Computed values

A neutral cadmium vacancy defect (v(Cd)) (site 3 of 5) in Cd5ZnSTe5 (space group P3m1) (36-atom cell, from the pure elements) was studied in PBEsol, where its formation energy equals 2.45 eV.